{"formula": "rearranged form of bare β-Si3N4(0001)", "case": "one impact of a neutral 25 eV Br atom, incident along the normal, aimed at a point 0.1 Å from the highest Si atom, on a line that passes 0.10 Å from Si 0.6 Å below the top and 1.66 Å from N at the top, slab at 0 K, at the moment of the greatest force on the projectile", "xc": "r²SCAN", "remark": "not checked against measurements; one trajectory, not a mean", "PE vs. resting slab + distant projectile [eV]": 9.64}
{"formula": "p(2×2)-reconstructed clean Si(100) with buckled dimers", "case": "one impact of a neutral 25 eV Ne atom, impacting along the normal, in-plane distances 1.79 Å from the uppermost Si and 0.84 Å from an Si 1.4 Å below the top, at 0 K, when the force on the projectile peaks", "xc": "PBEsol on r2SCAN geometries", "remark": "not checked against measurements; one trajectory, not a mean", "PE vs. resting slab + distant projectile [eV]": 8.20}